Bi2ScAlO6 in P4/mmm, under an applied pressure of 4 GPa by GGA-PBE -> cell volume per atom 12.0 Å3/atom
GeSi4 in C2/m by SevenNet-l3i5 (machine-learned potential) -> cell volume per atom 21.0 Å3/atom